Calculated properties

## monoclinic HfO₂ (#14), point defect Al_Hf, charge +1, spin 1, about C1 symmetry, nucleus: O with 3 Hf at 2.05 to 2.15 Å, 4.65 Å from the atom with the most spin
HSE06 results
remark: a lower, rearranged state exists
isotropic hyperfine interaction with the oxygen-17 nucleus: -6.61 MHz
¹⁷O dipolar hyperfine coupling T (A∥ = a_iso + 2T): -7.37 MHz
N↑ − N↓ in the atom's Voronoi cell: 0.085 electrons
Ns↑ − Ns↓ in the atom's PAW sphere: 0.002 electrons
integrated p spin density inside the atomic PAW sphere: 0.076 electrons

## low quartz (SiO₂), B_Si–V_O center, charge 0, spin 1/2, about C1 symmetry, nucleus: O with 2 Si at 1.61 to 1.62 Å, 1.62 Å from the atom with the most spin, the higher in isotropic coupling's size of 2 such
PBEsol on HSE06 geometries results
isotropic hyperfine interaction with the oxygen-17 nucleus: -93.9 MHz
¹⁷O dipolar hyperfine coupling T (A∥ = a_iso + 2T): -7.99 MHz
¹⁷O nuclear quadrupole coupling e²Qq/h: -5.22 MHz
N↑ − N↓ in the atom's Voronoi cell: 0.060 electrons